DFT results

[RPBE//rev-vdW-DF2] the reaction CHCHO* + O* → CCHO* + OH* on Mo(321): barrier height from the separately adsorbed reactants = 1.29 eV